Calculated properties

When VO2F in Pna21 is calculated with r2SCAN, of the electrons alone, at long wavelengths, the linear birefringence is 0.478 and the optical index n is 2.261.

When Zr₂CN₄ in P3̄m1 is calculated with r2SCAN, of the electrons alone, at long wavelengths, the linear birefringence is 0.259 and the optical index n is 2.520.

We ran r2SCAN, of the electrons alone, at long wavelengths on TlKRb₂Cl₄ in R3m and found that its linear birefringence is 0.012 and its optical index n is 1.754.

We ran r2SCAN, of the electrons alone, at long wavelengths on KBiI₄O₁₂ in Pnc2 and found that its linear birefringence is 0.041 and its optical index n is 2.103.

We ran r2SCAN, of the electrons alone, at long wavelengths on NaSbTe₂ in R3̄m and found that its linear birefringence is 1.357 and its optical index n is 3.766.

We ran r2SCAN, of the electrons alone, at long wavelengths on TlLi₃Cl₆ in R3 and found that its linear birefringence is 0.002 and its optical index n is 1.862.

When LuK₂F₅ in Cmcm is calculated with r2SCAN, of the electrons alone, at long wavelengths, the linear birefringence is 0.017 and the optical index n is 1.438.

We ran r2SCAN, of the electrons alone, at long wavelengths on wolframite-type ScTaO4 in P2/c and found that its linear birefringence is 0.097 and its optical index n is 2.160.

We ran r2SCAN, of the electrons alone, at long wavelengths on TiCdCu₂Se₄ in I4̄2m and found that its linear birefringence is 0.252 and its optical index n is 3.271.

We ran HSE06, of the electrons alone, at long wavelengths on NaHTeO₃ in P1̄ and found that its linear birefringence is 0.105 and its optical index n is 1.607.

When Ga2TeSe4 in I4/m is calculated with r2SCAN, of the electrons alone, at long wavelengths, the linear birefringence is 0.510 and the optical index n is 3.021.

We ran r2SCAN, of the electrons alone, at long wavelengths on Ga₂PtSe₄ in I4/m and found that its linear birefringence is 0.117 and its optical index n is 2.916.

When Hg₂P₂Se₆ in P1̄ is calculated with r2SCAN, of the electrons alone, at long wavelengths, the linear birefringence is 0.760 and the optical index n is 2.740.

We ran r2SCAN+U, of the electrons alone, at long wavelengths on layered lithium cobalt dioxide in R3̄m and found that its linear birefringence is 0.553 and its optical index n is 2.300.

When Ruddlesden-Popper Ba2ZrO4 in I4/mmm is calculated with r2SCAN, of the electrons alone, the linear birefringence is 0.033 and the optical index n is 2.041.

We ran r2SCAN, of the electrons alone, at long wavelengths on MgRbBr₃ in P6₃/mmc and found that its linear birefringence is 0.013 and its optical index n is 1.711.

We ran r2SCAN, of the electrons alone, at long wavelengths on Ti₂O₇C₂ in P1̄ and found that its linear birefringence is 0.380 and its optical index n is 2.147.

We ran r2SCAN, of the electrons alone, at long wavelengths on MgYNaSb₂ in P3m1 and found that its linear birefringence is 0.121 and its optical index n is 3.354.

We ran r2SCAN, of the electrons alone on MoAlO₄ in C2/m and found that its linear birefringence is 0.679 and its optical index n is 2.456.

We ran r2SCAN, of the electrons alone on VNbCaO₆ in Cm and found that its linear birefringence is 0.301 and its optical index n is 2.109.

When MgGaF5 in C2221 is calculated with r2SCAN, of the electrons alone, at long wavelengths, the linear birefringence is 0.020 and the optical index n is 1.461.

We ran HSE06, of the electrons alone, at long wavelengths on β-strontium carbodiimide and found that its linear birefringence is 0.409 and its optical index n is 1.715.

We ran r2SCAN, of the electrons alone, at long wavelengths on NaAsF₆ (sodium hexafluoroarsenate(V)) in R3̄ and found that its linear birefringence is 0.004 and its optical index n is 1.380.

When TaO₄Cl in P2 is calculated with r2SCAN, of the electrons alone, at long wavelengths, the linear birefringence is 0.337 and the optical index n is 2.016.

We ran r2SCAN, of the electrons alone, at long wavelengths on HfBa₂Se₄ in I4/mmm and found that its linear birefringence is 0.179 and its optical index n is 2.679.

We ran r2SCAN, of the electrons alone on PbSb2O6-type CaSb2O6 in P-31m and found that its linear birefringence is 0.178 and its optical index n is 1.836.

When beta-copper monoiodide in P3̄m1 is calculated with r2SCAN, of the electrons alone, at long wavelengths, the linear birefringence is 0.110 and the optical index n is 2.313. Measurements on CuI (marshite, F-43m) find a refractive index of 2.346 (at 589 nm, natural crystal).

When BeK₄Sb₂ in R3̄m is calculated with r2SCAN, of the electrons alone, at long wavelengths, the linear birefringence is 0.261 and the optical index n is 2.096.

We ran r2SCAN, of the electrons alone, at long wavelengths on GaOCl (gallium oxide chloride) in Pca2₁ and found that its linear birefringence is 0.066 and its optical index n is 1.692.

We ran r2SCAN, of the electrons alone on BiTl₂Br₅ in Pnma and found that its linear birefringence is 0.156 and its optical index n is 2.339.

We ran r2SCAN, of the electrons alone, at long wavelengths on Ge₂TeSe in R3m and found that its linear birefringence is 0.531 and its optical index n is 5.450.

When Na2PdSe2 in Cmc21 is calculated with r2SCAN, of the electrons alone, the linear birefringence is 1.062.